Simulation summary

With DD-r2SCAN, we obtain for Te on Si's site next to interstitial O in diamond cubic Si (Fd-3m) (net spin 1 μB at charge +1 and 0 μB at charge 0) (remark: depends on the cell's size) a transition level above valence band (+1/0) of 1.00 eV and a transition level below conduction band (+1/0) of 0.14 eV.

Calculations on layered hexagonal phase of GaN containing calcium at 16.7% and hafnium at 16.7% of the cation sites, constrained to stay flat (epitaxial constraint: wurtzite-phase (0001), biaxial strain 0%, single quasirandom configuration, Ga32Ca8Hf8N48) with r2SCAN+rVV10 (remark: not checked against measurements) yield an energy relative to the wurtzite film of 331.8 meV per formula unit.

Calculations on a C atom (in CH3; bonded to 3 H, and to Si of the surface) of reacted AlMe2(OiPr) (split into C4H10AlO (on Ge and Si) and CH3 (on Si)) on (100)-oriented Si0.5Ge0.5 with a bare surface (tilted dimers, p(2×2) superstructure) (adsorbed at a surface density of 0.82 × 10¹⁴ per cm²) with HSE06 ΔSCF on r2SCAN+rVV10 geometries (remark: its lab check passed, but had no case like this; one random arrangement of the alloy; other products may be lower) yield a core-level C 1s binding energy (from the vacuum level of the adsorbate-free surface, calibrated to one measured line) of 288.92 eV.

Calculations on a Mo atom (bonded to 6 F, and to O of the surface) of intact adsorbed MoF6 on bare m-HfO2(001) surface (adsorbed at a surface density of 0.95 × 10¹⁴ per cm²) with HSE06 ΔSCF on r2SCAN+rVV10 geometries (remark: not checked against measurements; the surface is metastable, as it has a lower form; partly dissociated, with a bond stretched by over 18%; at best metastable, as a reacted form is lower; a bond of the surface opens; less sure, as electrons probably drifted into a level that the hole pulls down; less sure for a transition metal in a compound) yield a core-level Mo 3d5/2 binding-energy shift (relative to Mo bonded to 6 F in gaseous MoF6) of -3.47 eV.

With r2SCAN+rVV10, we obtain for the band of the antisymmetric Al-C stretch of CH3 bonded to Al (mixed with the skeletal bend at Al bonded to two C and two O; one mode per cell) at the reacting site before the step O-H* + O-AlMe2* → (O)2AlMe* + CH4 (earlier: AlMe3 monomer binds at O-H and loses Me as CH4) on amorphous InGaZnO4 surface model (OH coverage = 6.9 nm⁻²) (cell covering 1.2 square nanometres) (remark: one small patch, and a learned potential made the glass) a mean length of the stretching bonds of 1.967 Å.

With rev-vdW-DF2, we obtain for an ordered monolayer of the carboxylic acid C7HF5O2 (R-COOH → RCOO* + ½ H2, R = pentafluorophenyl) on bare Rh(111) (4.02 molecules per nm², 2 per cell) a mean number of bonds to the surface of 2 per molecule and a mean bond length from the molecule's O to the surface's Rh of 2.08 Å.

With r2SCAN+rVV10, we obtain for an isolated slab with 6 metal-atom layers built from bulk P21/c HfO2 in the (111) orientation (bare, Ti_Hf doping, 1 per 49 Å² cell, dopants in the topmost cation layer) (remark: not checked against measurements; the k-mesh can miss a band edge) an ionisation energy (face near the dopants) of 7.44 eV, an ionisation energy (far face) of 7.18 eV, an electron affinity (face near the dopants) of 3.82 eV, an electron affinity (far face) of 3.56 eV and a theoretical band gap (counting any surface states) of 3.62 eV.

Calculations on an O atom (of a hydroxyl; neighbours Ga at 1.89 Å (which has 5 O), In at 2.10 Å (6 O), Zn at 2.27 Å (5 O); H at 0.990 Å; 0.99 Å from the defect) at interstitial H (charge +1; as a hydroxyl; nearest metals Ga at 2.4 Å, Ga at 2.5 Å, Ga at 2.6 Å, In at 2.8 Å and Zn at 2.8 Å) in amorphous In-Ga-Zn oxide (In:Ga:Zn = 2:3:1) (1 eV broadening, energy scale calibrated to ZnO's measured peak) with r2SCAN with half a core hole (remark: not checked against measurements; a learned potential made the glass) yield a peak cross-section of the O K-edge absorption (1st of 3 peaks) of 0.78 Mb, a peak cross-section of the O K-edge absorption (2nd of 3 peaks) of 1.46 Mb and a peak cross-section of the O K-edge absorption (3rd of 3 peaks) of 0.50 Mb.

Calculations on thermal ALD of Mo2N on Mo/N-terminated β-Mo2N(001) from Mo((CH3)3CN)2(N(CH3)2)2, then (CH3)2NNH2 (doses: 10 Pa for 2 s then 100 Pa for 10 s, with 5 s purges) with a mean-field microkinetic model on optB88-vdW//rev-vdW-DF2 (worse than guessing on published processes) (remark: this model missed its lab check; the model lacks some of a nitride's states, so a lack of growth may be false; the model has no sink for the precursor's carbon, so any that stays limits growth; saturation is unsure, as dense layers rebuild the surface; no growth of Mo2N, with solid C favoured; that may be false, as this functional puts deposition too far uphill) yield a net Mo growth per cycle (400 °C) of 0.00 atoms/nm² and a net N growth per cycle (400 °C) of 0.00 atoms/nm².

Calculations on the band of the bend of CH bonded to two C and Hf (the 6th highest in wavenumber of 6 such; 6 modes per cell) at the reacting site before the step O-Hf(C5H5)2Cl* + H2O → O-Hf(C5H5)2(OH)* + HCl (earlier: HfCp2Cl2 binds at O-H and loses Cl as HCl) on low-cristobalite SiO2(101) (single-silanol coverage: 4.9 nm⁻²) (cell covering 1.6 square nanometres) with rev-vdW-DF2 (remark: such values missed their lab check in r2SCAN+rVV10) yield a harmonic wavenumber (intensity-weighted mean) of 814 cm-1.

With PW6B95-D3(BJ)//ωB97X-D3(BJ), we obtain for the reactant complex of the gas-phase abstraction Al(CH3CH(CH3)O)(CH3)2 + F → Al(CH3CH(CH2)O)(CH3)2 + HF (spin multiplicity 2) (remark: not checked against measurements) an enthalpy at 298 K relative to the separated reactants of -349.6 kJ/mol.

Calculations on an O atom (in C2F3O2; bonded to C, and to Y of the surface) of the adsorbed product of the step OH* + CF3COOH → O2CCF3* + H2O on surface-hydroxylated bixbyite-structured Y2O3(111) bearing 3.1 bridge-bonded OH per nm² (adsorbed at a surface density of 0.52 × 10¹⁴ per cm²) with r2SCAN ΔSCF on r2SCAN+rVV10 geometries (remark: its lab check passed, but had no case like this; the product may have lower forms; less sure, as electrons probably drifted into a level that the hole pulls down) yield a core-level O 1s binding energy (from the vacuum level of the adsorbate-free surface, calibrated to one measured line) of 536.48 eV, a core-level O 1s binding-energy shift (relative to the substrate's own line) of 3.59 eV and a final-state (screening) part of the O 1s shift (relative to the substrate's own line) of 1.27 eV.

With HSE06 on r2SCAN geometries, we obtain for SiGe (space group F-43m) doped with V to 1.5×10²¹ cm⁻³ (6.25% substitution of Ge) (neutral dopants arranged periodically in an ordered alloy, fixed undoped r2SCAN cell, without spin-orbit interaction) (remark: not checked against measurements; its carriers are neither clearly free nor bound) a shift of the conduction band edge on doping (aligned at the host's cores) of 0.034 eV, a spectral weight kept by the conduction band edge of 53 % and a share of the conduction band edge on V of 23 %.

Calculations on Ag at the Rh(111)/3C-SiC(111) coincidence interface with Si-terminated SiC (most energetically favourable site, 1 impurity atom per 0.75 nm², cell matching 4:3, misorientation 30°, strain on SiC 0.7%/0.7%) with DFT (r2SCAN) (remark: an idealized interface, with no sites tried inside the SiC) yield a shortest Ag-Rh distance from the solute of 2.69 Å, a shortest Ag-C distance from the solute of 2.71 Å, a shortest Ag-Si distance from the solute of 2.82 Å, a Bader charge of the Ag solute of 0.06 e, a Hirshfeld magnetic moment of the Ag solute of 0.00 μB and a Voronoi volume of the Ag solute of 14.6 Å³.

With DFT (r2SCAN), we obtain for an O atom (bonded to 2 Ga and 1 Zn; 3.23 Å from the defect) at interstitial H (charge +1; as a hydroxyl; nearest metals Ga at 2.4 Å, Zn at 2.6 Å, Ga at 2.7 Å, Zn at 2.9 Å and Ga at 3.1 Å) in amorphous Ga-Zn oxide (Ga:Zn = 1:1) (remark: such values missed their lab check; a learned potential made the glass) a quadrupole coupling C_Q of ¹⁷O of 4.81 MHz and a field-gradient asymmetry η of 0.28.

Calculations on an H atom (of a hydroxyl; nearest O at 0.972 and 2.08 Å; its O has In at 2.17 Å (which has 6 O), In at 2.40 Å (5 O), In at 2.47 Å (6 O)) at an O vacancy holding two H (charge +2; as one H on metal and a hydroxyl; the missing O was bonded to 2 In and 1 Ga; nearest metals Ga at 1.8 Å, In at 2.3 Å, In at 2.9 Å, In at 3.7 Å and Ga at 3.7 Å) in amorphous In-Ga oxide (In:Ga = 1:1) with HSE06 on r2SCAN geometries (remark: such values missed their lab check, which had only other elements; a learned potential made the glass) yield a quadrupole coupling C_Q of ²H of 0.278 MHz and a field-gradient asymmetry η of 0.03.